rev-vdW-DF2 gives GaPSiTe in P3m1, #156 an elastic stiffness coefficient c44 of 11.85 GPa and a VRH Poisson's ratio of 0.236. HSE gives Na2CuRhCl6 in R3 a cell volume per atom of 24 Å³ per atom. r²SCAN gives K2LaYO4 in P2/m, #10 a unit-cell parameter a of 6.224 Å, a b lattice parameter of 3.583 Å, a unit-cell parameter c of 6.545 Å, a crystallographic density Dx of 4.439 g/cm^3, a mean NN distance of 2.461 Å and a β (conventional cell) of 108.5 °. GGA-PBEsol gives BaWAs3 in C2/m, #12 a cell volume per atom of 28 Å³ per atom. GGA-PBEsol gives Sc8In2AlGa in Imm2, #44 a cell volume per atom of 21 Å³ per atom. GGA-PBEsol predicts that YZnNiGe2 in F222, #22 has a D(E) averaged from about 0.4 eV below to about 0.4 eV above EF of 0.242 states/eV per atom. SCAN+rVV10 predicts that Cr4N in Cmmm, #65 has a cell volume per atom of 10 Å³ per atom. PBEsol+D4 predicts that In2GaBAs4 in Pmm2, #25 has an enthalpy of formation of 0.0 eV per atom.